First-principles data

Within DFT-r2SCAN, Ga6Fe6Ti in P6/mmm, hexagonal is found to have a density of 7.47 g/cm³, a cohesive energy of 4.03 eV/atom and a states at Fermi level of 0.392 per eV per atom.